First-principles data

A tungsten-on-hafnium substitution (WHf) in baddeleyite-type HfO2 (charge -2, spin 1, about C1 symmetry, nucleus: Hf with 7 O at 2.04 to 2.25 Å, 3.45 Å from the atom with the most spin) was studied in HSE (remark: hardly checked against measurements for such a metal; this charge is never the stable one; the isotropic part lacks core polarization), where its Hf-177 isotropic HFCC equals 12.7 MHz and its dipolar ¹⁷⁷Hf hyperfine coupling constant T (A∥ = a_iso + 2T) equals 0.28 MHz.